crystal	symmetry	method	formation energy [eV/atom]
cubic Ta₄C₃P	No. 221	LDA	-0.35